Simulation summary

formula & space group & system & functional & energy of formation [eV/atom] \\
\hline
Y$_6$O$_8$(O$_2$) & C2/m, No. 12 & - & r2SCANh & -3.59 \\
HfTi$_3$O$_5$ & C2, No. 5 & - & r2SCAN+U & -2.78 \\
ScTiCN & R3m, No. 160 & - & r²SCAN & -1.44 \\
HfMnNiZn$_2$Ge$_4$ & Pmm2, No. 25 & - & r²SCAN & -0.13 \\
CoIrBe$_2$ & Fm$\bar{3}$m, No. 225 & - & r²SCAN & -0.42 \\
Cu$_2$MnTiO$_6$ & P2/m, No. 10 & - & r2SCAN+U & -1.83 \\
CrP$_2$O$_7$ & P2$_1$, No. 4 & - & r2SCAN+U & -2.30 \\
LaScC$_2$ & P2$_1$/m, No. 11 & - & r2SCAN+rVV10 & -0.34 \\
NbSbO5 & P-1 & no spin & r2SCAN+rVV10 & -2.24 \\
ZrSnO$_3$ & R$\bar{3}$, No. 148 & - & r2SCAN+rVV10 & -2.70 \\
W$_3$Al$_8$ & C2/m, No. 12 & - & r²SCAN & -0.20 \\
W5AuBi & P3m1 & - & r²SCAN & 0.04 \\